orthorhombic Mg2ZnAs2 (Ibam), +3% [001] uniaxial strain, lateral dimensions fixed / r2SCAN meta-GGA (remark: doubtful: the gap is so narrow that the bands may be crossed or inverted) / computed smallest direct gap 0.064 eV
triclinic ordered MoOI0.5Cl3.5 (P1), -0.75% (100) biaxial strain / HSE06 hybrid DFT / computed smallest direct gap 1.240 eV
monoclinic Sn2H2Cl4 (P21/c), +2% biaxial (001) strain at constant perpendicular cell length / PBE0 / computed smallest direct gap 5.134 eV
Pb4Cd2Te5Se (C2/m) / HSE06 hybrid DFT / computed smallest direct gap 0.737 eV